PBEsol predicts that a (110) film of sodium selenide (thickness t ≈ 10 Å) has a VBM depth below vacuum of 4.62 eV. PBE+D3(BJ) gives a sheet of WMoSe4 [Pmma, no. 51] (1 layer thick) a VBM depth below vacuum of 5.17 eV. PBE gives Sr2OS(11-20) [R-3m, no. 166] (d_slab = 4.0 Å) a VBM depth below vacuum of 4.27 eV. PBE0@PBE predicts that a sheet of HfZr2Se6 [P-31m, no. 162] (2 layers thick) has a VBM depth below vacuum of 6.24 eV.